Calculated properties

According to PBE, MoTaSTe3 [P3m1] (on the lattice of MoVSTe3) has a density of states within about 0.2 eV of the Fermi energy of 0.623 states/eV per atom.